We ran MS2 on a 2D form of Tl<sub>4</sub>HF<sub>3</sub> (remark: doubtful: the cell and its end members may not have kept one structure) and found that its enthalpy of mixing from the two-dimensional end members TlF and TlH of the same structure type is 5.088 meV atom⁻¹.